1. 3C-silicon carbide (space group F-43m, cubic), K_{Si} defect, charge state +1, 2 unpaired electrons, free-carrier scattering neglected, defect concentration 1 × 10²⁰ cm⁻³: r²SCAN + T-matrix and Boltzmann transport (remark: this method missed its lab check on dopants that give free carriers; the defect's scattering is probably a little low; leaves out scattering by the defect's spin or reorientation) mean phonon-defect scattering rate from the force-constant change alone (2 THz) 0.85 ns⁻¹, mean phonon-defect scattering rate from the force-constant change alone (3 THz) 6.0 ns⁻¹, mean phonon-defect scattering rate from the force-constant change alone (4 THz) 41 ns⁻¹, mean phonon-defect scattering rate from the force-constant change alone (6 THz) 250 ns⁻¹, mean phonon-defect scattering rate from the force-constant change alone (8 THz) 130 ns⁻¹, mean phonon-defect scattering rate from the force-constant change alone (12 THz) 94 ns⁻¹